With r2SCAN+U, we obtain for AlMoO4 in Cmmm, No. 65 a r2SCAN+U BTE phonon MFP at 50% thermal conductivity accumulation at 300 K of 32.6 nm and a four-phonon scattering fraction for heat-carrying modes at 300 K from the Boltzmann transport equation with r2SCAN+U of 4.8 %.